Q: What does DFT-r2SCAN give for the hafnium ruthenium silicide Hf₄Ru₇Si₆ (No. 229)?
A: The ratio of absorption cross-section to particle volume for a small sphere suspended in water at wavelengths of 400 to 700 nm is 7.9 μm²/μm³ and the ratio of absorption cross-section to particle volume for a small sphere suspended in water at wavelengths of 700 to 1350 nm is 3.5 μm²/μm³.

Task: estimate the r²SCAN+rVV10 result for the Mössbauer signal from 151Eu nuclei in thallium europium sulfide TlEu₂S₃ (No. 164).
Answer: Eu isomer shift δ (vs. EuF₃) -5.5 mm/s

Q: What does r²SCAN+rVV10 give for the potassium praseodymium actinium selenide K₃Pr₂AcSe₆ (No. 12)?
A: The density-of-states mass of conduction electrons is 1.2 mₑ, the conduction-band effective DOS at 300 K is 3.4e+19 per cm³, the CB1–CB2 separation is 0.33 eV, the effective mass of a hole (m*_h) is 0.94 mₑ, the hole DOS effective mass is 1.6 mₑ and the effective density of states at the valence band edge at 300 K is 5.3e+19 per cm³.

Q: What does DFT-r2SCAN give for GaZrF5 (P21/c)?
A: The average Bader charge of Ga is 0.90 e, the average Bader charge of Zr is 2.91 e and the average Bader charge of F is -0.76 e.